Calculated properties

V_O with 2 N substituted for 2 adjacent O near the amorphous SiO2/amorphous InGaZnO4 interface (model 2), distance from interface 1 into the amorphous InGaZnO4: 1.2 Å by TASK (remark: one site in one model; the glass itself may hold the carrier; includes a wider rearrangement of the stack; the same calculation in HSE06 missed its lab check) -> +1/0 trap level above the valence band edge of amorphous InGaZnO4 0.41 eV
O vacancy with added NH near the a-Al2O3/a-InGaZnO4 interface, distance from interface 2 into the amorphous Al2O3: 0.4 Å by TASK (remark: one site in one model; a metastable level in HSE06; the passivant doesn't stay bonded at the defect; the same calculation in HSE06 missed its lab check) -> +2/+1 trap level above the valence band edge of amorphous InGaZnO4 0.20 eV, +1/0 trap level above the valence band edge of amorphous InGaZnO4 0.42 eV
interstitial O atom in the vicinity of the a-HfO2/a-InGaZnO4 interface, 0.5 Å into the amorphous HfO2 from interface 1, bonded to 1 Hf + 1 O + 1 Zn at charge 0, bonded to 1 Hf + 1 In + 1 Zn at charge -2 by HISS (remark: one site in one model; a metastable level in HSE06; includes a wider rearrangement of the stack; not converged with the cell's size; its depth differs with its charge; the same calculation in HSE06 missed its lab check) -> -1/-2 trap level above the valence band edge of amorphous InGaZnO4 1.75 eV